r2SCAN+rVV10 run on Ba2MgZnSb4 (I-4m2) finished: colour CIELAB (L*) = 60, colour CIELAB (a*) = -2, colour CIELAB (b*) = -12, colour CIELAB (C*) = 12
r2SCAN run on Mg2Rh4Pt2B (I4/mmm) finished: colour CIELAB (L*) = 82, colour CIELAB (a*) = 1, colour CIELAB (b*) = 1, colour CIELAB (C*) = 1
r2SCAN run on LaZrAs2 (R-3m) finished: colour CIELAB (L*) = 68, colour CIELAB (a*) = -3, colour CIELAB (b*) = 2, colour CIELAB (C*) = 4
r2SCAN run on CrB-type SiSr finished: colour CIELAB (L*) = 69, colour CIELAB (a*) = -6, colour CIELAB (b*) = 2, colour CIELAB (C*) = 6
r2SCAN run on CuGeHf (Pnma, orthorhombic) finished: colour CIELAB (L*) = 76, colour CIELAB (a*) = -4, colour CIELAB (b*) = 4, colour CIELAB (C*) = 5
r2SCAN+rVV10 run on Y5Te5Se2 (C2/m) finished: colour CIELAB (L*) = 59, colour CIELAB (a*) = 0.00, colour CIELAB (b*) = -11, colour CIELAB (C*) = 11
r2SCAN run on In₂MgZr (Cmmm, orthorhombic) finished: colour CIELAB (L*) = 80, colour CIELAB (a*) = -2, colour CIELAB (b*) = -3, colour CIELAB (C*) = 3
r2SCAN run on Au₃BiIn (P2₁/m, monoclinic) finished: colour CIELAB (L*) = 87, colour CIELAB (a*) = 0.00, colour CIELAB (b*) = 2, colour CIELAB (C*) = 2
r2SCAN run on In₃Pt₂ScTi₂ (Amm2, orthorhombic) finished: colour CIELAB (L*) = 80, colour CIELAB (a*) = -1, colour CIELAB (b*) = 3, colour CIELAB (C*) = 3
r2SCAN+rVV10 run on Ho2Sb5 (P21/m) finished: colour CIELAB (L*) = 78, colour CIELAB (a*) = 0.00, colour CIELAB (b*) = 0.00, colour CIELAB (C*) = 0.00
r2SCAN run on Ge₂Mg₄PtRu (P6̄m2, hexagonal) finished: colour CIELAB (L*) = 75, colour CIELAB (a*) = 1, colour CIELAB (b*) = 1, colour CIELAB (C*) = 1
r2SCAN run on B₄Ir₄Mg (P4₂/n, tetragonal) finished: colour CIELAB (L*) = 71, colour CIELAB (a*) = 1, colour CIELAB (b*) = -1, colour CIELAB (C*) = 2
r2SCAN run on IrRh₄Sn₃Sr₂ (P4̄m2, tetragonal) finished: colour CIELAB (L*) = 77, colour CIELAB (a*) = 2, colour CIELAB (b*) = 4, colour CIELAB (C*) = 5
r2SCAN+rVV10 run on CIrSr₂ (Immm, orthorhombic) finished: colour CIELAB (L*) = 69, colour CIELAB (a*) = 3, colour CIELAB (b*) = 4, colour CIELAB (C*) = 5
r2SCAN run on As₄Ca₃Pd₂ (C2/m, monoclinic) finished: colour CIELAB (L*) = 71, colour CIELAB (a*) = -2, colour CIELAB (b*) = 2, colour CIELAB (C*) = 2
r2SCAN run on CoGaSn₂Te (P4/mmm, tetragonal) finished: colour CIELAB (L*) = 82, colour CIELAB (a*) = -1, colour CIELAB (b*) = -4, colour CIELAB (C*) = 4